DFT results

r2SCAN gives LiAuP₂ (Cc, #9) a nearest-neighbour spacing d(P–P) of 2.19 Å, a minimum gold–phosphorus bond distance d_min of 2.37 Å and a minimum lithium–phosphorus bond distance d_min of 2.67 Å.

r2SCAN gives V3Rh3Pt2 (Pmmm) a minimum vanadium–rhodium bond distance d_min of 2.66 Å, a minimum vanadium–platinum bond distance d_min of 2.69 Å and a minimum rhodium–platinum bond distance d_min of 2.70 Å.

r2SCAN predicts that La₃Cu₂In₃ (P6̄2m, #189) has a minimum copper–indium bond distance d_min of 3.01 Å and a minimum lanthanum–copper bond distance d_min of 3.10 Å.

r²SCAN+rVV10 predicts that C₉H₉BrN₂O₄ (P1̄, #2) has a minimum carbon–bromine bond distance d_min of 1.89 Å.

r2SCAN gives CsNa₂Si₁₇ (Fd3̄m, #227) a nearest-neighbour spacing d(Si–Si) of 2.36 Å, a minimum sodium–silicon bond distance d_min of 3.20 Å and a minimum cesium–silicon bond distance d_min of 3.95 Å.

r²SCAN+U gives NaMn₃(CO₃)₄ (R32, #155) a minimum carbon–oxygen bond distance d_min of 1.27 Å, a minimum manganese–oxygen bond distance d_min of 2.06 Å and a minimum sodium–oxygen bond distance d_min of 2.45 Å.

r2SCAN predicts that MoNi (Cmcm, #63) has a nearest-neighbour spacing d(Ni–Ni) of 2.42 Å and a nearest-neighbour spacing d(Mo–Mo) of 2.56 Å.

r2SCAN gives Sr₃TcO₆ (P2₁/c, #14) a minimum technetium–oxygen bond distance d_min of 1.88 Å and a minimum strontium–oxygen bond distance d_min of 2.43 Å.

r2SCAN gives LaCmV₂O₈ (I4̄m2, #119) a minimum vanadium–oxygen bond distance d_min of 1.71 Å, a nearest-neighbour distance d(Cm–O) of 2.42 Å and a minimum lanthanum–oxygen bond distance d_min of 2.44 Å.

r²SCAN+rVV10 predicts that Cs₃Dy₂US₆ (C2/m, #12) has a minimum dysprosium–sulfur bond distance d_min of 2.77 Å, a minimum uranium–sulfur bond distance d_min of 2.83 Å and a minimum cesium–sulfur bond distance d_min of 3.44 Å.

r2SCAN gives ordered Sr₀.₅Ca₀.₅La₇ (P4/mmm, #123) a nearest-neighbour spacing d(La–La) of 3.75 Å, a minimum calcium–lanthanum bond distance d_min of 3.81 Å and a minimum strontium–lanthanum bond distance d_min of 3.81 Å.

r²SCAN+rVV10 predicts that C8H12I2 (C2/c) has a minimum carbon–hydrogen bond distance d_min of 1.09 Å, a nearest-neighbour spacing d(C–C) of 1.34 Å and a minimum carbon–iodine bond distance d_min of 2.15 Å.

r2SCAN predicts that Pt₇Ga₂Sn (I4/mmm, #139) has a minimum platinum–gallium bond distance d_min of 2.51 Å, a nearest-neighbour spacing d(Pt–Pt) of 2.83 Å and a minimum platinum–tin bond distance d_min of 2.83 Å.

r2SCAN predicts that PbY₂O₄ (Fd3̄m, #227) has a minimum yttrium–oxygen bond distance d_min of 2.29 Å and a minimum lead–oxygen bond distance d_min of 2.43 Å.

r2SCAN predicts that V3Mn5 (Cmmm) has a minimum vanadium–manganese bond distance d_min of 2.58 Å and a nearest-neighbour spacing d(Mn–Mn) of 2.62 Å.

r2SCAN gives La₂MgPd (P4/mmm, #123) a minimum lanthanum–palladium bond distance d_min of 3.17 Å and a minimum lanthanum–magnesium bond distance d_min of 3.49 Å.